Simulation summary

LaPd₂Sr₂ in P4/mbm by r²SCAN -> formation enthalpy -0.52 eV atom⁻¹
BaN₄ThW in P2₁/m by r²SCAN -> formation enthalpy -1.27 eV atom⁻¹
Li2TaNbRu2Ge2 in P-4m2 by r²SCAN -> formation enthalpy -0.47 eV atom⁻¹
CuHoO₃ in Pbcm by r²SCAN -> formation enthalpy -2.34 eV atom⁻¹